Q: What does LDA give for CdRuF6 [No. 148]?
A: The density of states within about 0.2 eV of the Fermi level is 0.803 states/eV per atom, the spin polarisation near the Fermi level is -100 % and the largest spin moment on one atom is 1.438 μB.

Task: estimate the r2SCAN result for MgYPdRh [No. 216] (remark: doubtful: the average over energy may be far from the value at the Fermi level itself, and can even change the other way).
Answer: density of states within about 0.2 eV of the Fermi level 0.458 states/eV per atom